DFT results

Q: What does r2SCAN meta-GGA give for Mg₃Ga (space group Pm-3m, #221)?
A: The mean atomic volume is 20.1 Å^3/atom.

Q: What does r²SCAN, for the best-conducting or the mean polarisation give for YCoSi₂ (space group Cmcm, #63)?
A: The first plasmon energy E_p (best-conducting or mean polarisation) is 17.26 eV.

Task: estimate the r2SCAN meta-GGA result for pyrite-type stannic oxide.
Answer: mass density 7.54 g/cc, energy above the convex hull of competing phases 99 meV per atom and atomization energy per atom 4.75 eV per atom
As measured, SnO2 (tetragonal, P42/mnm) has a density of 7 g/cm³ and a cohesive energy of 4.77 eV per atom (atomization enthalpy at 298 K, thermochemical cycle).

Q: What does r²SCAN+rVV10 give for ZrBr₂Cl₂ (space group Cmmm, #65)?
A: The lowest optical phonon frequency is 20 cm-1 and the highest zone-centre vibrational frequency including the LO shift is 423 cm-1.

Task: estimate the HSE06 hybrid DFT result for InAl₄P₅ (space group I-4, #82).
Answer: calculated electronic band gap 2.35 eV

Q: What does r²SCAN+D4 give for TaCO₄ (space group Cmmm, #65)?
A: The lowest optical phonon frequency is 53 cm-1, the highest zone-centre vibrational frequency including the LO shift is 1805 cm-1, the summed width of the hyperbolic frequency windows is 755 cm-1 and the lowest polar transverse optical phonon frequency ω_TO is 121 cm-1.

Q: What does r2SCAN meta-GGA give for Cs₂BeH₄ (space group C2/m, #12)?
A: The r2SCAN-calculated ε_inf is 2.97.

Q: What does r²SCAN+rVV10 give for NH₄Na₂I₃ (space group I-42m, #121)?
A: The magnetic moment is 0.00 Bohr magnetons per atom.